DFT results

Q: What does GLLB-SC give for MgZnSi<sub>2</sub>As<sub>4</sub> (space group I-4, #82) (remark: doubtful)?
A: The conduction-band effective mass is 0.18 m_0.

Q: What does r²SCAN+D3(BJ)-ATM give for HgBe2S2Se (space group R3m)?
A: The conduction-band effective mass is 0.19 m_0.

Q: What does r²SCAN give for Cs<sub>2</sub>Mg<sub>2</sub>Si<sub>2</sub>O<sub>7</sub> (space group P-31m, #162)?
A: The conduction-band effective mass is 0.39 m_0.

Task: estimate the AM05 result for KLiNb<sub>2</sub>O<sub>6</sub> (space group R3, #146) (remark: doubtful).
Answer: conduction-band effective mass 0.84 m_0

Task: estimate the GGA-PBEsol result for AgInGeTeS<sub>3</sub> (space group P1, #1).
Answer: conduction-band effective mass 0.19 m_0

Q: What does GGA-PBEsol give for barium molybdate (BaMoO<sub>4</sub>) (space group Cmcm, #63)?
A: The conduction-band effective mass is 1.39 m_0.

Task: estimate the r²SCAN+rVV10+SOC result for Au<sub>2</sub>CdSiSeTe<sub>3</sub> (space group Cm, #8).
Answer: conduction-band effective mass 0.09 m_0

Task: estimate the r²SCAN result for MgAg<sub>2</sub>SiSe<sub>4</sub> (space group I-4, #82).
Answer: conduction-band effective mass 0.17 m_0

Task: estimate the GGA-PBEsol result for Zr<sub>2</sub>Ta<sub>5</sub>NbO<sub>12</sub> (space group P1, #1) (remark: doubtful).
Answer: conduction-band effective mass 2.14 m_0

Q: What does GGA-PBEsol give for Al<sub>2</sub>PNbO<sub>8</sub> (space group Cmmm, #65)?
A: The conduction-band effective mass is 0.94 m_0.

Q: What does r²SCAN give for K<sub>3</sub>Au<sub>3</sub>H<sub>4</sub>F<sub>2</sub> (space group Cm, #8)?
A: The conduction-band effective mass is 0.55 m_0.

Task: estimate the OFR2 result for Li2HgSiSe4 (space group I-4).
Answer: conduction-band effective mass 0.28 m_0

Q: What does r²SCAN+D3(BJ)+SOC give for RbCsIn2Se4 (space group P-6m2)?
A: The conduction-band effective mass is 0.18 m_0.

Q: What does r²SCAN give for In<sub>2</sub>BiSbS<sub>6</sub> (space group Pmn2<sub>1</sub>, #31)?
A: The conduction-band effective mass is 0.44 m_0.

Task: estimate the GGA-PBEsol result for AgHfNbO<sub>5</sub> (space group C2/c, #15).
Answer: conduction-band effective mass 0.52 m_0

Q: What does PBEsol+D3 give for Ba2LaSbO6 (space group C2/m)?
A: The conduction-band effective mass is 0.53 m_0.

Q: What does mBEEF give for Ac<sub>2</sub>NTeI (space group C2/m, #12)?
A: The conduction-band effective mass is 0.44 m_0.

Q: What does LDA give for Ga<sub>3</sub>BN<sub>2</sub>P<sub>2</sub> (space group P-4m2, #115)?
A: The conduction-band effective mass is 0.17 m_0.

Task: estimate the LDA result for RbGaBrCl<sub>2</sub> (space group P1, #1).
Answer: conduction-band effective mass 0.83 m_0

Q: What does r²SCAN give for InAl2As2Sb (space group Cm)?
A: The conduction-band effective mass is 0.11 m_0.

Q: What does LDA give for TlMgGaI<sub>2</sub>Br<sub>4</sub> (space group C2, #5)?
A: The conduction-band effective mass is 0.63 m_0.

Q: What does AM05 give for YLuNb<sub>2</sub>O<sub>8</sub> (space group Cm, #8)?
A: The conduction-band effective mass is 1.17 m_0.

Q: What does HISS give for Cd4HgSTe4 (space group R3m)?
A: The conduction-band effective mass is 0.10 m_0.

Q: What does GGA-PBEsol give for strontium thiogallate (SrGa<sub>2</sub>S<sub>4</sub>) (space group I422, #97)?
A: The conduction-band effective mass is 0.41 m_0.

Q: What does GGA-PBEsol give for FrRb<sub>2</sub>Ag<sub>3</sub>P<sub>2</sub> (space group R-3m, #166)?
A: The conduction-band effective mass is 0.29 m_0.

Task: estimate the GGA-PBEsol result for AgAl<sub>3</sub>Sb<sub>2</sub>Te<sub>2</sub> (space group P-4m2, #115).
Answer: conduction-band effective mass 0.10 m_0

Task: estimate the OFR2 result for RbKMgCl<sub>4</sub> (space group I4mm, #107).
Answer: conduction-band effective mass 0.41 m_0

Q: What does r²SCAN+D3(BJ)-ATM give for Ba<sub>2</sub>La<sub>2</sub>O<sub>2</sub>S<sub>3</sub> (space group C2/m, #12)?
A: The conduction-band effective mass is 0.77 m_0.

Task: estimate the r²SCAN result for SrCaPb<sub>2</sub>TeSe<sub>3</sub> (space group Pm, #6).
Answer: conduction-band effective mass 0.24 m_0

Q: What does r²SCAN+rVV10 give for NaLi3Be2Te3S (space group Cm)?
A: The conduction-band effective mass is 0.73 m_0.

Q: What does OFR2 give for BaSrSn<sub>2</sub>Se<sub>4</sub> (space group P2/m, #10)?
A: The conduction-band effective mass is 0.24 m_0.

Q: What does optB86b-vdW give for Sc<sub>2</sub>InAlN<sub>4</sub> (space group R-3m, #166)?
A: The conduction-band effective mass is 0.54 m_0.